Simulation summary

## amorphous InGaZnO4 cooled from the melt at 3 K/ps, O atom (bonded to 2 In and 1 Zn; 3.49 Å from the defect) at an O vacancy holding one H (charge -1; as H on metal; the missing O was bonded to 2 Ga and 2 Zn; nearest metals Zn at 1.3 Å, Zn at 1.6 Å, Ga at 2.3 Å, In at 2.8 Å and Ga at 3.2 Å)
LAK on r2SCAN geometries results
remark: such values missed their lab check; a learned potential made the glass; it may ionize in a larger cell; metals trap two of the electrons, and in HSE06 such forms are almost never as stable as charge +1
quadrupole coupling C_Q of ¹⁷O: 5.87 MHz